PdAu2Ga3 (space group Pmc21) by r2SCAN meta-GGA → interband part of Im ε(ω) at a photon energy of 0.5 eV 86, interband part of Im ε(ω) at a photon energy of 0.75 eV 61, interband part of Im ε(ω) at a photon energy of 1 eV 44, interband part of Im ε(ω) at a photon energy of 1.25 eV 37, interband part of Im ε(ω) at a photon energy of 1.5 eV 32, interband part of Im ε(ω) at a photon energy of 2 eV 29
La3AgGa3Ge2 (space group P-62m) by r2SCAN meta-GGA → interband part of Im ε(ω) at a photon energy of 3 eV 16, interband part of Im ε(ω) at a photon energy of 5 eV 6.4
Y3Mg3CuAuGa (space group P-6, no. 174) by r2SCAN meta-GGA → interband part of Im ε(ω) at a photon energy of 3 eV 8.1, interband part of Im ε(ω) at a photon energy of 5 eV 6.3
Sr2Pd4PtSb3 (space group P-4m2, no. 115) by r2SCAN meta-GGA → interband part of Im ε(ω) at a photon energy of 0.5 eV 58, interband part of Im ε(ω) at a photon energy of 0.75 eV 32, interband part of Im ε(ω) at a photon energy of 1 eV 17, interband part of Im ε(ω) at a photon energy of 1.25 eV 15, interband part of Im ε(ω) at a photon energy of 1.5 eV 16, interband part of Im ε(ω) at a photon energy of 2 eV 14
BaSrPd (space group Imma, no. 74) by r2SCAN meta-GGA → interband part of Im ε(ω) at a photon energy of 0.5 eV 34, interband part of Im ε(ω) at a photon energy of 0.75 eV 28, interband part of Im ε(ω) at a photon energy of 1 eV 25, interband part of Im ε(ω) at a photon energy of 1.25 eV 17, interband part of Im ε(ω) at a photon energy of 1.5 eV 15, interband part of Im ε(ω) at a photon energy of 2 eV 8.5
BiU3N4 (space group P4/mmm, no. 123) by r2SCAN meta-GGA → interband part of Im ε(ω) at a photon energy of 0.5 eV 35, interband part of Im ε(ω) at a photon energy of 0.75 eV 28, interband part of Im ε(ω) at a photon energy of 1 eV 25, interband part of Im ε(ω) at a photon energy of 1.25 eV 15, interband part of Im ε(ω) at a photon energy of 1.5 eV 12, interband part of Im ε(ω) at a photon energy of 2 eV 14
Sc3In2Se6 (space group C2/m, no. 12) by r²SCAN+rVV10 → interband part of Im ε(ω) at a photon energy of 3 eV 14, interband part of Im ε(ω) at a photon energy of 5 eV 10
Y2AsP (space group R-3m) by r2SCAN meta-GGA → interband part of Im ε(ω) at a photon energy of 3 eV 8.9, interband part of Im ε(ω) at a photon energy of 5 eV 8.8
Mg8RhAu2 (space group C2/m, no. 12) by r2SCAN meta-GGA → interband part of Im ε(ω) at a photon energy of 3 eV 7.5, interband part of Im ε(ω) at a photon energy of 5 eV 3.2
CaZnIn4 (space group Cmcm, no. 63) by r2SCAN meta-GGA → interband part of Im ε(ω) at a photon energy of 3 eV 11, interband part of Im ε(ω) at a photon energy of 5 eV 2.7
CoGa2 (space group I4/mmm, no. 139) by r2SCAN meta-GGA → interband part of Im ε(ω) at a photon energy of 0.5 eV 98, interband part of Im ε(ω) at a photon energy of 0.75 eV 61, interband part of Im ε(ω) at a photon energy of 1 eV 37, interband part of Im ε(ω) at a photon energy of 1.25 eV 27, interband part of Im ε(ω) at a photon energy of 1.5 eV 22, interband part of Im ε(ω) at a photon energy of 2 eV 15
Tm4Rh7Ge6 (space group Im-3m, no. 229) by r2SCAN meta-GGA → interband part of Im ε(ω) at a photon energy of 3 eV 16, interband part of Im ε(ω) at a photon energy of 5 eV 9.0
ZrTaSi (space group Pnma) by r2SCAN meta-GGA → interband part of Im ε(ω) at a photon energy of 0.5 eV 53, interband part of Im ε(ω) at a photon energy of 0.75 eV 40, interband part of Im ε(ω) at a photon energy of 1 eV 34, interband part of Im ε(ω) at a photon energy of 1.25 eV 27, interband part of Im ε(ω) at a photon energy of 1.5 eV 24, interband part of Im ε(ω) at a photon energy of 2 eV 20
YScRuIr (space group F-43m, no. 216) by r2SCAN meta-GGA → interband part of Im ε(ω) at a photon energy of 3 eV 8.6, interband part of Im ε(ω) at a photon energy of 5 eV 11
BiPd2O4 (space group I41/a) by r2SCAN meta-GGA → interband part of Im ε(ω) at a photon energy of 3 eV 6.7, interband part of Im ε(ω) at a photon energy of 5 eV 7.4
Zr2MnFe (space group Fm-3m, no. 225) by r2SCAN meta-GGA → interband part of Im ε(ω) at a photon energy of 0.5 eV 37, interband part of Im ε(ω) at a photon energy of 0.75 eV 40, interband part of Im ε(ω) at a photon energy of 1 eV 19, interband part of Im ε(ω) at a photon energy of 1.25 eV 15, interband part of Im ε(ω) at a photon energy of 1.5 eV 14, interband part of Im ε(ω) at a photon energy of 2 eV 13